Crystal & Symmetry & Case & Theory & Remark & Result \\
\hline
bare NiAl(110) & - & Cl atom (bonded to In, and to Al of the surface; one of 2 alike) of intact adsorbed InCl3, coverage 1.08 per nm² & RPBE ΔSCF on r²SCAN+rVV10 geometries & not checked against measurements & Cl 2p3/2 BE shift (after adding the work function of the surface without adsorbates, reference: Cl attached to In in InCl₃ vapor) -2.90 eV \\
SiO₂(101) (α-cristobalite, OSiMe3: 2.4 nm⁻², OH: 2.4 nm⁻²) & - & F atom (bonded to Si of the surface) of reacted F2 (split into F (on Si) and CH3F (with CH3 from the slab, with no bond to the surface)), areal coverage of 0.61 per square nanometer & r²SCAN ΔSCF on r²SCAN+rVV10 geometries & its lab check passed, but had no case like this; one of several forms of this termination; other products may be lower & F 1s core-electron binding energy (CEBE) from the adsorbate-free substrate's vacuum level on a scale anchored to one measured line 691.26 eV \\
gaseous RhH(CO)⁺ & - & doublet, cation of: carbonylhydridorhodium & ωB97X-D3(BJ) & - & ω_1 (harmonic, 6 modes in ascending order) 346 1/cm; ω_2 (harmonic, 6 modes in ascending order) 363 1/cm; ω_3 (harmonic, 6 modes in ascending order) 436 1/cm; ω_4 (harmonic, 6 modes in ascending order) 792 1/cm; ω_5 (harmonic, 6 modes in ascending order) 2292 1/cm; ω_6 (harmonic, 6 modes in ascending order) 2322 1/cm \\
amorphous oxide with a metal composition of In:Ga:Zn = 1:1:2 & - & O atom (bonded to 1 Ga and 2 Zn; 3.03 Å from the defect) at an O vacancy holding one H (charge +1; as H on metal; the missing O was bonded to 1 In, 1 Ga and 1 Zn; nearest metals Ga at 1.6 Å, In at 2.1 Å, Zn at 2.4 Å, Zn at 3.2 Å and Zn at 3.3 Å) & HSE06 on r²SCAN geometries & such values missed their lab check; a learned potential made the glass & ¹⁷O quadrupole coupling C_Q (eQV_zz/h) 4.72 MHz \\
clean (111) surface of copper & - & reaction HfCp(NMe2)3 → C11H22HfN3* + H* (by C-H scission; HfCp(NMe2)3 = (cyclopentadienyl)tris(dimethylamido)hafnium) at a full inhibitor layer of 1-octanethiol (bound by OctSH → C8H17S* + ½ H2; 6.1 per nm²), supercell area 1.48 nm², p_gas = 10 Pa & transition-state theory on rev-vdW-DF2//r²SCAN+rVV10 & not checked against measurements; a structure isn't fully relaxed; a surface atom is drawn up, over an unknown barrier; from a constrained structure, not a true saddle; its electronic state is in doubt; the final products' energy is unknown; with estimated vibrations & log10 of the net rate per site in s⁻¹ at 150 °C, ignoring competing reactions -51.0; log10 of the net rate per site in s⁻¹ at 250 °C, ignoring competing reactions -41.7; log10 of the net rate per site in s⁻¹ at 350 °C, ignoring competing reactions -35.4 \\
non-crystalline In₂O₃ & - & O atom (bonded to 4 In at 2.14 to 2.51 Å), defect-free, melt-quenched sample 2 & DFT-r2SCAN & such values missed their lab check; a learned potential made the glass & ¹⁷O quadrupole coupling C_Q (eQV_zz/h) 3.10 MHz; quadrupolar asymmetry parameter ηQ 0.37 \\
amorphous In-Ga-Zn oxide (In:Ga:Zn = 4:2:3) & - & In atom (neighbours O at 2.13, 2.14, 2.15, 2.24, 2.25 and 2.41 Å; nearest metal Ga at 3.04 Å), defect-free, quenched sample 6 & r²SCAN ΔSCF & not checked against measurements; a learned potential made the glass & In 3d BE shift vs. mean In BE of the defect-free film 0.31 eV \\
amorphous InGaZnO4 with 6.9 OH per nm² & - & intact adsorbed ZnCl2, coverage 0.86 per nm² & r²SCAN on r²SCAN+rVV10 geometries & one small patch, and a learned potential made the glass; the surface is metastable, as it has a lower form; a bond of the surface opens & adsorbate-induced vacuum level shift relative to the adsorbate-free surface 0.31 eV \\
gas-phase reaction [LuH3]2 → 2 LuH3 & - & - & a collision-limit estimate on ωB97M-V//PBE0-D3(BJ) & not checked against measurements & upper-bound log10 k(p→∞) at 200 °C, with k in s⁻¹ -7.7; upper-bound log10 k(p→∞) at 300 °C, with k in s⁻¹ -3.0; upper-bound log10 k(p→∞) at 400 °C, with k in s⁻¹ 0.3 \\
[Sn(NH₃)₂(OH)(H₂O)]⁺ in aqueous solution & - & distorted seesaw, singlet & B3LYP-D4/C-PCM with no outer waters & - & internuclear distance between the most positively charged H and the O bonded to it 0.971 Å; vibrational zero-point energy 291.3 kJ mol⁻¹; co-ordination number of the tin centre 4 \\
the gas-phase dissociative electron attachment e⁻ + nPrCOOH → CH2C(O)OH + C2H5⁻ & - & parent molecule: butyric acid & B2GP-PLYP-D3(BJ)//ωB97X-D3(BJ) & not checked against measurements & 0 K thermochemical threshold energy 3.86 eV \\
monoclinic hafnium oxide & - & nickel in an interstitial position, charge -1, spin 1/2, about C1 symmetry, nucleus: Hf with 7 O at 2.10 to 2.29 Å and 1 Ni at 2.61 Å, 2.61 Å from the atom with the most spin & DD-PBE0 on HSE06 geometries & this charge is never the stable one & Voronoi atomic spin population ρ 0.034 electrons \\
the fcc Cu(111) / Ca-terminated CrB-type CaSi(010) junction & - & listed from the bottom up, matched at 6:2 surface cells, strained by up to 1.9%, close-packed rows parallel & RPBE & the same calculation in r2SCAN missed its lab check; an idealized interface; a lower structure may exist & work of adhesion between the lower Cu and the upper CaSi 1.00 J m-2 \\
ferroelectric orthorhombic zirconia & - & manganese dopant on a zirconium site & DFT-r2SCAN & - & net atomic charge of Mn from Bader analysis, defect charge state 0 2.00 e; net atomic charge of Mn from Bader analysis, defect charge state -1 1.83 e; net atomic charge of Mn from Bader analysis, defect charge state -2 1.56 e \\
Ce-substituted Pbca Hf₀.₅Zr₀.₅O₂ (antipolar orthorhombic), Ce/(all cations) = 6.25% & - & lattice-matched to the polar phase's (111) plane under +1% biaxial strain, own minimum-energy orientation, cation disorder from a single Hf₁₅Zr₁₅Ce₂O₆₄ SQS & r²SCAN+rVV10 & - & effective CN of O 3.4; mean O bond length 2.156 Å \\
interstitial H in amorphous In-Ga-Zn oxide (In:Ga:Zn = 1:3:2) & - & Fermi level at the conduction band minimum, against ½H2 & DD-PBE0 & a learned potential made the glass; the activation energy is too high, to judge by measurements & inter-sample standard deviation of the lowest formation energy plus the long-range migration barrier, charge state +1 0.08 eV \\
F-terminated α-Al₂O₃(0001) (10.2 F/nm²) & - & ligand transfer F* + Al(CH3)3 → CH3* + AlF(CH3)2, which hands CH3 to a top Al atom (originally bonded to 2 O and 2 F), lateral cell area of 1.37 nm² & r²SCAN+rVV10 & not checked against measurements; the starting site has a lower form & adsorption energy of the reactant in the initial state, negative when bound -1.50 eV; net reaction energy including product desorption, relative to the separated reactants -0.43 eV; energy of the adsorbed products relative to the separated reactants, before desorption -1.65 eV; desorption energy of the volatile product 1.21 eV \\
gaseous MoCpMe(CO) & - & name: carbonyl(cyclopentadienyl)(methyl)molybdenum & binary-encounter-Bethe (BEB) theory on Hartree-Fock orbitals with an ωB97M-V threshold & not checked against measurements; Hartree-Fock's electronic state may differ from DFT's; a ground state's spin is unsure & Maxwellian electron-impact ionization rate coefficient at Te = 2 eV 9.6e-16 m³/s; Maxwellian electron-impact ionization rate coefficient at Te = 3 eV 5.9e-15 m³/s; Maxwellian electron-impact ionization rate coefficient at Te = 5 eV 3.2e-14 m³/s; Maxwellian electron-impact ionization rate coefficient at Te = 10 eV 1.5e-13 m³/s \\
the aqueous equilibrium [Ru(NH3)2(H2O)4]³⁺ + NH3 ⇌ [Ru(NH3)3(H2O)3]³⁺ + H2O & - & - & r²SCAN-D4/SMD//B3LYP-D4 with no outer waters & the same calculation in ωB97M-V/SMD missed its lab check; the method's mean absolute error on like measurements is 8.8 log units & log10 K_assoc at T = 25 °C 10.1 \\
gas-phase dissociative ionization e⁻ + MoCp2H → MoCpH + Cp⁺ + 2 e⁻ & - & - & PBE0-D3(BJ)//ωB97X-D3(BJ) & not checked against measurements; a ground state's spin is unsure & 0 K thermochemical threshold energy 13.14 eV \\
wurtzite-structure AlN containing 4.17 at.% boron and 4.17 at.% gadolinium relative to total cations & - & stress-free, Al₄₄B₂Gd₂N₄₈ SQS supercell, one configuration, monodomain & DFT-r2SCAN & not checked against measurements & piezoelectric coefficient e33 1.46 C/m²; piezoelectric coefficient e31 -0.54 C/m²; piezoelectric coefficient e15 -0.30 C/m²; clamped-film piezoelectric coefficient e31,f -0.98 C/m² \\
ferroelectric LiNbO3 & R3c & P on Nb's site & DFT-r2SCAN & - & net atomic charge of P from Bader analysis, defect charge state +4 3.88 e; net atomic charge of P from Bader analysis, defect charge state +2 3.87 e; net atomic charge of P from Bader analysis, defect charge state 0 3.86 e \\
reaction Al(acac)(CH3)* → Al(CH3)* + acac* on Mo(110) & - & acac: acetylacetonate & rev-vdW-DF2 & this method missed its lab check; DFT didn't follow the whole path & activation energy from the adsorbed reactant 0.66 eV \\
Si-doped o-HfO₂ (Pca2₁) at 6.25% of the cation sites, with the dopants layered in successive adjacent cation planes perpendicular to b & - & polarization flipped uniformly in a stress-free Hf₃₀Si₂O₆₄ cell, Pbcm route with oxygen moving to the other side of the cation planes & DFT-r2SCAN & not checked against measurements & ferroelectric switching barrier 255.9 meV per formula unit; energy of the polarization-reversed state with respect to the starting state, for a fixed dopant arrangement 37.6 meV per formula unit; half of the polarisation reversal 2P_s along the c-axis 83.9 μC cm⁻² \\
V_In–H complex near the a-HfO₂/a-In₂O₃ interface & - & 3.0 Å deep in a-In₂O₃, measured from interface 1 & TASK & one site in one model; the glass itself may hold the carrier; includes a wider rearrangement of the stack; the same calculation in HSE06 missed its lab check & trap energy ET − EV for the +4/-1 transition, with respect to the a-In₂O₃ valence band 0.10 eV; trap energy ET − EV for the -1/-2 transition, with respect to the a-In₂O₃ valence band 0.62 eV \\
the aqueous cleavage of the Si-Si bond of SiH-Si under the dimer of a nine-atom cage cut from Si(100) and capped with H (a cluster model of silicon) by OH⁻ & - & 3 further explicit waters, etchant at 1 mol/L, associative path & ωB97M-V/SMD//B3LYP-D4 & this method missed its lab check & relative Gibbs energy of the post-reaction complex (25 °C, separated reactants as zero) -66.0 kJ mol⁻¹ \\
the reaction Rh(acac)(cod)* + O* → Rh(cyclo[CCH2CH2CHCHCH2CH2CH])(acac)* + OH* on Rh(211) & - & acac: acetylacetonate, cod: 1,5-cyclooctadiene & harmonic transition-state theory on rev-vdW-DF2 & this method missed its lab check on barriers & log10 k_fwd (s⁻¹ per site, unit coverages) at 200 °C 3.4; log10 k_fwd (s⁻¹ per site, unit coverages) at 300 °C 5.2; log10 k_fwd (s⁻¹ per site, unit coverages) at 400 °C 6.4; log10 of the reverse rate coefficient in s⁻¹ per surface site at 300 °C, for unit coverages of the reacting species -6.3 \\
rutile TiO2 & P42/mnm & Ag on Ti's site, net spin 1 μB at charge -2 and 0 μB at charge -3 & DD-r²SCAN & depends on the cell's size; the host also self-traps holes; from an extrapolated curve; such barriers missed their lab check, and real ones can be far lower & classical hole trapping barrier from configuration-coordinate potential energy curves, defect charge -3 before capture 0.54 eV \\
zinc-blende GeSi & F-43m & Sr on Ge's site & DFT-r2SCAN & - & net atomic charge of Sr from Bader analysis, defect charge state 0 1.29 e; net atomic charge of Sr from Bader analysis, defect charge state -1 1.29 e; net atomic charge of Sr from Bader analysis, defect charge state -2 1.28 e \\
reaction 7 Al3Ti(s) + Ti(N(CH3)2)4(g) → 4 AlN(s) + 8 TiC(s) + 17 Al(s) + 12 H2(g) & - & - & RPBE//rev-vdW-DF2 & this method missed its lab check, putting depositions too far uphill & electronic contribution to the reaction energy -5.78 eV; free energy change of the reaction at 200 °C, 1 bar of each gas -14.21 eV; free energy change of the reaction at 300 °C, 1 bar of each gas -15.40 eV; free energy change of the reaction at 400 °C, 1 bar of each gas -16.62 eV \\
amorphous Ga-Zn oxide (Ga:Zn = 1:2) & - & O atom (bonded to 1 Ga and 3 Zn; 3.32 Å from the defect) at an O vacancy (charge +2; the missing O was bonded to 2 Ga and 2 Zn; nearest metals Zn at 1.6 Å, Zn at 2.1 Å, Ga at 2.4 Å, Ga at 2.9 Å and Zn at 3.1 Å) & LAK on r²SCAN geometries & such values missed their lab check; a learned potential made the glass; includes a lasting rearrangement of the glass & ¹⁷O quadrupole coupling C_Q (eQV_zz/h) 2.17 MHz \\
Si(100)-(2×1), with one Cl on each dimer atom & - & reaction Mo(CO)6 → Mo(CO)5* + CO, 1.18 nm² cell, gas at 10 Pa & transition-state theory on r²SCAN+rVV10 & not checked against measurements & Arrhenius activation energy for desorption of the gaseous product at 250 °C 0.04 eV; log10 of the frequency factor for desorption of the gaseous product in s⁻¹ at 250 °C 13.4; log10(k_des/s⁻¹) of the gaseous product at 250 °C 13.0 \\